First-principles data

Compound; Symmetry; System; Functional; Remark; Result; observed
GeBi2SeTe3; -; nanosheet; HSE; -; calculated smallest direct gap 0.833 eV; -
NaCl-type barium monotelluride; -; +2.4% strain along the [001] axis, no transverse cell relaxation; GGA-PBE; without LO-TO splitting; highest zone-center phonon 90 cm-1; -
GeBi2Sb2Se7; P3m1; -; MS2; -; calculated smallest direct gap 0.228 eV; -
ordered CrHf0.5Ti0.5N2; P2/m; -; PET-OMat-S (machine-learned potential); -; formation energy -1.12 eV/atom; -
AuZn3; Pm-3m; -; LAK; -; "density of states within about 0.2 eV of the Fermi level 0.221 states/eV per atom; mean Fermi velocity 14.16 10⁵ m/s"; -
ScFe3Co8Ga4; R-3m; -; GGA-PBE; -; "lattice constant a 4.081 Å; lattice constant c 40.20 Å"; -
Tl5MnO4; Pmn21; -; PBE+U; -; "lattice constant a 9.395 Å; lattice constant b 8.232 Å; lattice constant c 6.762 Å"; -
Cd2ZnTe3; Imm2; under biaxial strain of -3% in the (010) plane; GGA-PBEsol; -; "lattice constant a 4.343 Å; lattice constant b 13.84 Å; lattice constant c 6.176 Å; density 6.018 g/cm³; mean distance to the nearest neighbour 2.666 Å; shortest distance from Zn to its first shell of neighbours 2.614 Å"; -
RuNiCl6; -; nanosheet; GGA-PBEsol; -; electron affinity 5.86 eV; -
PdNiGe2; Pmc21; -4.5% biaxial strain in the (001) plane; PET-MAD-S 1.6 (machine-learned potential); -; "energy relative to the unstrained cell 28.98 meV/atom; mean in-plane stress, positive in tension -7.302 GPa"; -
tetramanganese nitride; Pm-3m; -; PBE+D2; doubtful; magnetic moment 0.27 μB/atom; saturation moment per atom = 0.2 μB (0 K)
Sb2SeTe2; -; nanosheet, in-plane εxx = εyy = +3%; GGA-PBE; without LO-TO splitting; highest zone-center phonon 167 cm-1; -